Formula; Space group; Theory; Volume [Å³ per atom]
TlPb2Cl2F5; C2/m; r2SCAN+rVV10; 17.9
trigonal TiTeSe; P3m1; rev-vdW-DF2; 24.7